Computed values

According to PBEsol, intermetallic RhAg in #156 has a theoretical Eg of 0.0 eV.
According to HSE06, cubic caesium potassium antimonide has a theoretical Eg of 1.7 eV. Experiment gives it a band gap of 1.0 eV.